Crystal	Space group	Functional	Remark	Result
Cs2HfP2	Ibam	r²SCAN+rVV10	-	E_f -0.87 eV/atom
Ruddlesden-Popper Ba2ZrO4	-	r²SCAN+rVV10	without LO-TO splitting	highest Γ-point phonon frequency 538 cm-1
K8Li6Be6SiF30	Pm-3	r²SCAN+rVV10	-	total magnetic moment per atom 0.00 μ_B/atom
NaPbBi	Cmmm	r²SCAN+rVV10, from the optical spectrum	-	Drude plasma frequency 5.95 eV
TlInCl2	Amm2	DFT (r2SCAN)	-	ion-clamped dielectric constant (r²SCAN) 5.49
alpha-manganese monotelluride	-	r²SCAN+rVV10	-	m_e* 0.80 m_e
BaGa4As4O13	I-4	DFT (r2SCAN)	-	m_e* 1.22 m_e
Na2Li4Br3Cl3	P4mm	r²SCAN, of the electrons alone, at long wavelengths	-	refractive index 1.679; double refraction 0.016